DFT results

| Crystal | Space group | Theory | Computed energy gap [eV] |
|---|---|---|---|
| LiCaSb | No. 62 | TASK | 1.66 |
| Sr<sub>3</sub>TaAs<sub>3</sub>O | No. 62 | an optimally tuned hybrid with spin-orbit coupling | 2.17 |